DFT results

Neutral Ni on the Au site (NiAu) in Au-Ni-Sn compound Au₂Ni₃Sn₂ (space group R3̄m, #166) (28-atom supercell) was studied in DFT (r2SCAN), where its average nearest-neighbor outward relaxation at the defect site equals -0.074 angstrom and its maximum host-atom displacement equals 0.134 angstrom.

Within DFT (r2SCAN), neutral Pt on the Nb site (Pt_Nb) (site 2 of 5) in Nb-V-Pt compound Nb₁₄VPt (space group P4/mmm, #123) (32-atom supercell) is found to have an average nearest-neighbor outward relaxation at the defect site of -0.015 angstrom and a maximum host-atom displacement of 0.071 angstrom.

Within DFT (r2SCAN), neutral W on the As site (WAs) (next to 1 Mo and 3 W) in tantalum tungsten molybdenum arsenide (TaW₂MoAs₆) (space group Cm, #8) (30-atom supercell) is found to have an average nearest-neighbor outward relaxation at the defect site of -0.044 angstrom and a maximum host-atom displacement of 0.157 angstrom.

A neutral Mo vacancy defect (VMo) in tantalum molybdenum carbide (Ta₃MoC₂) (space group P3m1, #156) (24-atom supercell) was studied in DFT (r2SCAN), where its average nearest-neighbor outward relaxation at the defect site equals 0.028 angstrom and its maximum host-atom displacement equals 0.085 angstrom.

Within DFT (r2SCAN), a neutral Zn vacancy (site 1 of 2) in Mg3Cd2Zn2O7 (space group Cm) (42-atom cell) is found to have an average nearest-neighbor outward relaxation at the defect site of 0.219 angstrom and a maximum host-atom displacement of 0.297 angstrom.

Within DFT (r2SCAN), a neutral Te vacancy defect (VTe) (site 5 of 6) in magnesium mercury zinc telluride (MgHg₂Zn₃Te₆) (space group P3m1, #156) (48-atom supercell) is found to have an average nearest-neighbor outward relaxation at the defect site of -0.402 angstrom and a maximum host-atom displacement of 0.754 angstrom.

A neutral P-on-Al antisite (site 1 of 4) in CdAl4P4Se (space group R3m) (40-atom cell) was studied in DFT (r2SCAN), where its average nearest-neighbor outward relaxation at the defect site equals -0.021 angstrom and its maximum host-atom displacement equals 0.124 angstrom.

A neutral Ra vacancy defect (VRa) in radium scandium tungsten oxide (Ra₂ScWO₆) (space group Fm3̄m, #225) (40-atom supercell) was studied in DFT (r2SCAN), where its average nearest-neighbor outward relaxation at the defect site equals 0.042 angstrom and its maximum host-atom displacement equals 0.053 angstrom.

Neutral S on the Bi site (SBi) in scandium thallium bismuth sulfide (ScTl₂BiS₄) (space group P2/m, #10) (32-atom supercell) was studied in DFT (r2SCAN), where its average nearest-neighbor outward relaxation at the defect site equals -0.029 angstrom and its maximum host-atom displacement equals 0.343 angstrom.

Within DFT (r2SCAN), neutral Al on the In site (AlIn) (site 3 of 4) in In₂AlP₂As (space group P3m1, #156) (48-atom supercell) is found to have an average nearest-neighbor outward relaxation at the defect site of -0.137 angstrom and a maximum host-atom displacement of 0.152 angstrom.

Neutral Se on the Pb site (SePb) (site 4 of 4) in Pb₇S₄Se₃ (space group C2/m, #12) (42-atom supercell) was studied in hybrid DFT (HSE06), where its average nearest-neighbor outward relaxation at the defect site equals 0.058 angstrom and its maximum host-atom displacement equals 0.425 angstrom.

Within DFT (PBEsol), a neutral Bi vacancy defect (VBi) in Pt-Pd-Au-Bi compound PtPdAuBi (space group F4̄3m, #216) (32-atom supercell) is found to have an average nearest-neighbor outward relaxation at the defect site of -0.390 angstrom and a maximum host-atom displacement of 2.715 angstrom.

A neutral Pt vacancy defect (VPt) (site 1 of 4) in Pt-Zn-In compound Pt₉Zn₂In (space group P4/mmm, #123) (24-atom supercell) was studied in DFT (r2SCAN), where its average nearest-neighbor outward relaxation at the defect site equals -0.018 angstrom and its maximum host-atom displacement equals 0.028 angstrom.

Neutral S on the Te site (STe) in MoWS₂Te₂ (space group P6̄m2, #187) (24-atom supercell) was studied in rev-vdW-DF2, where its average nearest-neighbor outward relaxation at the defect site equals -0.050 angstrom and its maximum host-atom displacement equals 0.053 angstrom.

Within DFT (r2SCAN), a neutral Pd vacancy (next to 2 Ge and 9 Pd) in Pd4Ge (space group Cmmm) (30-atom cell) is found to have an average nearest-neighbor outward relaxation at the defect site of -0.030 angstrom and a maximum host-atom displacement of 0.050 angstrom.

A neutral N vacancy defect (VN) (next to 3 Hf and 2 Zr) in hafnium zirconium nitride (Hf₂ZrN₄) (space group Cmcm, #63) (42-atom supercell) was studied in DFT (r2SCAN), where its average nearest-neighbor outward relaxation at the defect site equals 0.085 angstrom and its maximum host-atom displacement equals 0.109 angstrom.

A neutral Zr vacancy (site 1 of 4) in Zr7C3N4 (space group C2/m) (42-atom cell) was studied in DFT (r2SCAN), where its average nearest-neighbor outward relaxation at the defect site equals 0.134 angstrom and its maximum host-atom displacement equals 0.150 angstrom.

Within DFT (r2SCAN), a neutral Mn vacancy defect (VMn) in manganese chromium iron oxide (Mn₂Cr₃FeO₈) (space group R3̄m, #166) (28-atom supercell) is found to have an average nearest-neighbor outward relaxation at the defect site of 0.088 angstrom and a maximum host-atom displacement of 0.115 angstrom.

Within DFT (r2SCAN), neutral Ag on the Ca site (AgCa) in Ca-Mg-La-Ag compound CaMg₂LaAg₄ (space group R3̄m, #166) (32-atom supercell) is found to have an average nearest-neighbor outward relaxation at the defect site of -0.254 angstrom and a maximum host-atom displacement of 0.726 angstrom.

A neutral Nb vacancy defect (VNb) (next to 3 Nb and 5 Ta) in Ta-Nb compound Ta₆Nb₅ (space group C2/m, #12) (33-atom supercell) was studied in DFT (r2SCAN), where its average nearest-neighbor outward relaxation at the defect site equals -0.108 angstrom and its maximum host-atom displacement equals 0.190 angstrom.

Within DFT (r2SCAN), a neutral Cd vacancy defect (VCd) (next to 4 Te) in Cd₄Zn₃Se₂Te₅ (space group R3m, #160) (42-atom supercell) is found to have an average nearest-neighbor outward relaxation at the defect site of -0.307 angstrom and a maximum host-atom displacement of 0.320 angstrom.

Within r²SCAN+D3(BJ), a neutral Ta vacancy defect (VTa) in TaSnS₂Se₂ (space group P3̄m1, #164) (24-atom supercell) is found to have an average nearest-neighbor outward relaxation at the defect site of -0.037 angstrom and a maximum host-atom displacement of 0.101 angstrom.

Neutral Mg on the Rh site (MgRh) in Mg-Zr-Rh-Al compound MgZrRhAl (space group F4̄3m, #216) (32-atom supercell) was studied in DFT (r2SCAN), where its average nearest-neighbor outward relaxation at the defect site equals 0.032 angstrom and its maximum host-atom displacement equals 0.051 angstrom.

Within DFT (r2SCAN), neutral Ru on the Ni site (RuNi) in barium nickel ruthenium germanide (BaNiRuGe₂) (space group I4̄m2, #119) (25-atom supercell) is found to have an average nearest-neighbor outward relaxation at the defect site of 0.016 angstrom and a maximum host-atom displacement of 0.062 angstrom.